Calculated properties

r2SCAN predicts that the Fe₂Sb₃(101̄1) surface [R3̄c, no. 167] (7.8 Å film) has a density of electronic states g(E) within roughly 0.2 eV on either side of the Fermi level of 0.578 states/eV per atom, a spin polarization ratio near the Fermi energy of -18.58 % and a maximum site-projected spin moment of 2.616 μB.